Task: estimate the TASK result for O vacancy decorated with 2 F atoms near the amorphous HfO2/amorphous InGa3Zn2O8 interface (2.0 Å into the amorphous HfO2 from interface 1) (remark: one site in one model; the glass itself may hold the carrier; includes a wider rearrangement of the stack; the same calculation in HSE06 missed its lab check).
Answer: transition level above valence band of amorphous InGa3Zn2O8 (+2/0) 0.61 eV

Q: What does r²SCAN give for a Ga vacancy containing extra H near the interface of amorphous Al2O3 on amorphous InGa3Zn2O8 (2.2 Å into the amorphous InGa3Zn2O8 from interface 1) (remark: one site in one model; a metastable level in HSE06; the glass itself may hold the carrier; the defect moves or rebonds away from this site; the same calculation in HSE06 missed its lab check)?
A: The transition level above valence band of amorphous InGa3Zn2O8 (-1/-2) is 0.08 eV.